We ran HSE06 on TlInSc2O4 [Cm] and found that its mixing enthalpy with respect to Ima2 TlScO2 and Ima2 InScO2 is -6.479 meV/atom. When Sc4In3TlO8 [Pm] is calculated with PBEsol, the mixing enthalpy with respect to Ima2 TlScO2 and Ima2 InScO2 is -0.377 meV/atom.